r²SCAN+U gives hollandite TiO2 [I4/m] a magnetic moment of 0.00 μB per atom. r²SCAN+U predicts that TiNbO4 [Pc] has a magnetic moment of 0.17 μB per atom. rev-vdW-DF2 gives Pb3As2 [R-3m] a magnetic moment of 0.00 μB per atom. r2SCAN meta-GGA predicts that Sr4Al2Ir2SbAsO6 [P4mm] has a magnetic moment of 0.00 μB per atom. r2SCAN meta-GGA gives scandium aluminum nitride (ScAl9N10) [P3m1] a magnetic moment of 0.00 μB per atom. r2SCAN meta-GGA gives tin antimonide (Sn4Sb) [C2/m] a magnetic moment of 0.00 μB per atom. r²SCAN+rVV10 predicts that zinc indium fluoride (Zn3In2F8) [C2/m] has a magnetic moment of 0.00 μB per atom. vdW-DF3-opt2 predicts that BHS [R3m] has a magnetic moment of 0.00 μB per atom.